reduced-density amorphous InGaZnO₄ (ρ = 4.75 g cm⁻³), O atom (bonded to 1 In and 3 Zn; 3.34 Å from the defect) at interstitial H (charge -1; as a hydroxyl; nearest metals In at 2.6 Å, Zn at 2.7 Å, In at 2.7 Å, Ga at 3.0 Å and Ga at 3.1 Å) by r2SCAN (remark: not checked against measurements; a learned potential made the glass; metals trap two of the electrons, and in HSE06 such forms are almost never as stable as charge +1; without the cell's charged background, about 0.2 eV higher per unit of positive charge; with the core hole its sign may differ) -> initial-state O 1s binding-energy shift (relative to its element's mean in the defect-free film) 0.14 eV, initial-state O 1s binding-energy shift (relative to the same atom without the defect) -0.03 eV